Simulation summary

## strontium zirconium tin oxide (Sr$_{2}$ZrSnO$_{6}$) (P2$_{1}$/c, #14)
r²SCAN results
abs(C$_{Q}$) for Zr: 3.73 MHz
highest nuclear quadrupole resonance frequency of zirconium: 1.08 MHz
main component V$_{zz}$ of the EFG tensor at Sn: 0.77 ×10²¹ V/m²
EFG asymmetry (Sn): 0.39

## BaInGa (P4/nmm)
r²SCAN results
abs(C$_{Q}$) for In: 182 MHz
highest nuclear quadrupole resonance frequency of indium: 30.3 MHz
main component V$_{zz}$ of the EFG tensor at Ga: -0.66 ×10²¹ V/m²
EFG asymmetry (Ga): 0.00
abs(C$_{Q}$) for Ga: 2.73 MHz
highest nuclear quadrupole resonance frequency of gallium: 1.37 MHz

## Mg2AsPO7 (Cm)
r²SCAN results
abs(C$_{Q}$) for As: 145 MHz
highest nuclear quadrupole resonance frequency of arsenic: 72.7 MHz
main component V$_{zz}$ of the EFG tensor at P: 5.43 ×10²¹ V/m²
EFG asymmetry (P): 0.10

## sodium lithium thorium sulfide (NaLiThS$_{3}$) (P2$_{1}$/m, #11)
r²SCAN results
abs(C$_{Q}$) for Li: 0.070 MHz
highest nuclear quadrupole resonance frequency of lithium: 0.035 MHz
main component V$_{zz}$ of the EFG tensor at Th: 13.2 ×10²¹ V/m²
EFG asymmetry (Th): 0.60
abs(C$_{Q}$) for Th: 990 MHz
highest nuclear quadrupole resonance frequency of thorium: 280 MHz

## Sr2CaCl6 (P42/mnm)
r2SCAN+rVV10 results
abs(C$_{Q}$) for Ca: 0.753 MHz
highest nuclear quadrupole resonance frequency of calcium: 0.144 MHz

## scandium ruthenium gallium boride (Sc$_{3}$Ru$_{3}$Ga$_{2}$B) (P$\bar{6}$2m, #189)
r²SCAN results
abs(C$_{Q}$) for Ru: 67.3 MHz
highest nuclear quadrupole resonance frequency of ruthenium: 19.4 MHz
main component V$_{zz}$ of the EFG tensor at Ga: 12.5 ×10²¹ V/m²
EFG asymmetry (Ga): 0.00
abs(C$_{Q}$) for Ga: 51.8 MHz
highest nuclear quadrupole resonance frequency of gallium: 25.9 MHz

## hexagonal La(OH)3 (P63/m)
r²SCAN results
abs(C$_{Q}$) for O: 8.08 MHz
highest nuclear quadrupole resonance frequency of oxygen: 2.42 MHz
main component V$_{zz}$ of the EFG tensor at H: 4.56 ×10²¹ V/m²
EFG asymmetry (H): 0.01
abs(C$_{Q}$) for H: 0.315 MHz
highest nuclear quadrupole resonance frequency of hydrogen: 0.237 MHz

## lithium actinium iron oxide (LiAc$_{2}$FeO$_{6}$) (Fm$\bar{3}$m, #225)
r2SCAN+U results
abs(C$_{Q}$) for O: 5.31 MHz
highest nuclear quadrupole resonance frequency of oxygen: 1.59 MHz

## CeBiNSe$_{2}$ (P4/nmm, #129)
r2SCAN+rVV10 results
abs(C$_{Q}$) for N: 0.314 MHz
highest nuclear quadrupole resonance frequency of nitrogen: 0.235 MHz

## MgTaIr$_{2}$ intermetallic (Pmmm, #47)
r²SCAN results
abs(C$_{Q}$) for Ta: 235 MHz
highest nuclear quadrupole resonance frequency of tantalum: 50.1 MHz

## LiCa$_{3}$P$_{2}$H (Pnma, #62)
r²SCAN results
abs(C$_{Q}$) for H: 0.0033 MHz
highest nuclear quadrupole resonance frequency of hydrogen: 0.0031 MHz

## ZrNCl (R-3m)
r2SCAN+rVV10 results
abs(C$_{Q}$) for N: 0.295 MHz
highest nuclear quadrupole resonance frequency of nitrogen: 0.222 MHz
main component V$_{zz}$ of the EFG tensor at Cl: 1.40 ×10²¹ V/m²
EFG asymmetry (Cl): 0.00
abs(C$_{Q}$) for Cl: 2.76 MHz
highest nuclear quadrupole resonance frequency of chlorine: 1.38 MHz

## LiBO2 (P21/c)
r²SCAN results
abs(C$_{Q}$) for B: 2.53 MHz
highest nuclear quadrupole resonance frequency of boron: 1.32 MHz

## hafnium vanadium chloride (HfVCl$_{6}$) (P$\bar{3}$1c, #163)
r2SCAN+U+rVV10 results
abs(C$_{Q}$) for V: 0.325 MHz
highest nuclear quadrupole resonance frequency of vanadium: 0.070 MHz
main component V$_{zz}$ of the EFG tensor at Cl: -6.73 ×10²¹ V/m²
EFG asymmetry (Cl): 0.35
abs(C$_{Q}$) for Cl: 13.3 MHz
highest nuclear quadrupole resonance frequency of chlorine: 6.79 MHz

## orthorhombic TaLi<sub>2</sub>RbSe<sub>4</sub> (Ama2, no. 40)
r2SCAN+rVV10 results
abs(C$_{Q}$) for Ta: 563 MHz
highest nuclear quadrupole resonance frequency of tantalum: 116 MHz

## zirconium niobium telluride (Zr$_{4}$NbTe$_{4}$) (I4/m, #87)
r²SCAN results
abs(C$_{Q}$) for Nb: 80.8 MHz
highest nuclear quadrupole resonance frequency of niobium: 13.5 MHz
main component V$_{zz}$ of the EFG tensor at Te: 11.2 ×10²¹ V/m²
EFG asymmetry (Te): 0.02

## C$_{6}$H$_{7}$ClINO$_{4}$ (P$\bar{1}$, #2)
r2SCAN+rVV10 results
abs(C$_{Q}$) for I: 1831 MHz
highest nuclear quadrupole resonance frequency of iodine: 548 MHz
main component V$_{zz}$ of the EFG tensor at Cl: 1.34 ×10²¹ V/m²
EFG asymmetry (Cl): 0.74
abs(C$_{Q}$) for Cl: 2.64 MHz
highest nuclear quadrupole resonance frequency of chlorine: 1.44 MHz

## Zr6CuGa2 (P-62m)
r²SCAN results
abs(C$_{Q}$) for Ga: 39.3 MHz
highest nuclear quadrupole resonance frequency of gallium: 19.7 MHz

## rubidium sodium manganese chloride (RbNaMnCl$_{4}$) (P2$_{1}$/m, #11)
r2SCAN+U+rVV10 results
abs(C$_{Q}$) for Na: 1.51 MHz
highest nuclear quadrupole resonance frequency of sodium: 0.760 MHz
main component V$_{zz}$ of the EFG tensor at Mn: 2.15 ×10²¹ V/m²
EFG asymmetry (Mn): 0.88
abs(C$_{Q}$) for Mn: 17.1 MHz
highest nuclear quadrupole resonance frequency of manganese: 4.62 MHz

## CaMg$_{2}$Ga$_{6}$ intermetallic (Immm, #71)
r²SCAN results
abs(C$_{Q}$) for Mg: 3.97 MHz
highest nuclear quadrupole resonance frequency of magnesium: 1.18 MHz

## MnC6H2O4N2·2H2O (P-1)
r2SCAN+rVV10 results
abs(C$_{Q}$) for N: 4.25 MHz
highest nuclear quadrupole resonance frequency of nitrogen: 3.64 MHz

## Sc$_{2}$ZrNiIr$_{2}$Al$_{3}$ (Amm2, #38)
r²SCAN results
abs(C$_{Q}$) for Zr: 22.0 MHz
highest nuclear quadrupole resonance frequency of zirconium: 5.85 MHz
main component V$_{zz}$ of the EFG tensor at Ni: 2.34 ×10²¹ V/m²
EFG asymmetry (Ni): 0.00
abs(C$_{Q}$) for Ni: 9.18 MHz
highest nuclear quadrupole resonance frequency of nickel: 4.59 MHz

## gallium vanadium oxide (GaVO$_{3}$) (P2$_{1}$/m, #11)
r2SCAN+U results
abs(C$_{Q}$) for V: 7.18 MHz
highest nuclear quadrupole resonance frequency of vanadium: 1.49 MHz

## Hf2Zn2In (P4/mbm)
r²SCAN results
abs(C$_{Q}$) for Zn: 16.5 MHz
highest nuclear quadrupole resonance frequency of zinc: 4.38 MHz
main component V$_{zz}$ of the EFG tensor at In: 1.60 ×10²¹ V/m²
EFG asymmetry (In): 0.00
abs(C$_{Q}$) for In: 29.8 MHz
highest nuclear quadrupole resonance frequency of indium: 4.97 MHz

## barium zirconium arsenide (BaZrAs$_{2}$) (R3m, #160)
r2SCAN+rVV10 results
abs(C$_{Q}$) for Zr: 11.2 MHz
highest nuclear quadrupole resonance frequency of zirconium: 3.35 MHz

## CsCeCuI6 (C2)
r2SCAN+rVV10 results
abs(C$_{Q}$) for Cu: 7.40 MHz
highest nuclear quadrupole resonance frequency of copper: 3.94 MHz

## SrLa$_{2}$YCo intermetallic (P4/mmm, #123)
r²SCAN results
abs(C$_{Q}$) for La: 19.1 MHz
highest nuclear quadrupole resonance frequency of lanthanum: 3.90 MHz
main component V$_{zz}$ of the EFG tensor at Y: -16.0 ×10²¹ V/m²
EFG asymmetry (Y): 0.00
main component V$_{zz}$ of the EFG tensor at Co: -7.21 ×10²¹ V/m²
EFG asymmetry (Co): 0.00

## TiPt$_{9}$Al$_{2}$ intermetallic (P4/mmm, #123)
r²SCAN results
abs(C$_{Q}$) for Al: 0.263 MHz
highest nuclear quadrupole resonance frequency of aluminum: 0.079 MHz

## francium thallium hydride (FrTlH) (R$\bar{3}$m, #166)
r2SCAN+rVV10 results
abs(C$_{Q}$) for H: 0.023 MHz
highest nuclear quadrupole resonance frequency of hydrogen: 0.017 MHz

## potassium sodium fluoride (K$_{2}$Na$_{2}$F$_{5}$) (C2/m, #12)
r²SCAN results
abs(C$_{Q}$) for Na: 1.55 MHz
highest nuclear quadrupole resonance frequency of sodium: 0.791 MHz

## Sr2Pd3AlSi4 (P-4m2)
r²SCAN results
abs(C$_{Q}$) for Al: 4.55 MHz
highest nuclear quadrupole resonance frequency of aluminum: 1.37 MHz

## NiHfTeO$_{6}$ (P$\bar{3}$1c, #163)
r2SCAN+U results
abs(C$_{Q}$) for O: 6.81 MHz
highest nuclear quadrupole resonance frequency of oxygen: 1.94 MHz